[r2SCAN+rVV10] La6RuBi2 [P-62m]: formation energy = -0.68 eV per atom
[DFT (r2SCAN)] Ce2NpN4 [#55]: formation energy = -1.63 eV per atom
[DFT (r2SCAN)] Ag5Al3 [Fmm2]: formation energy = -0.02 eV per atom
[DFT (r2SCAN)] Cr2Pd9Cu [#123]: formation energy = -0.12 eV per atom
[r2SCAN+rVV10] Na2U2PuSe6 [#12]: formation energy = -1.62 eV per atom
[DFT (r2SCAN)] AuZn11In [#12]: formation energy = 0.02 eV per atom
[DFT (r2SCAN)] BiMg2GaO6 [#146]: formation energy = -2.03 eV per atom
[DFT (r2SCAN)] Y3Rh8Pt [#166]: formation energy = -0.67 eV per atom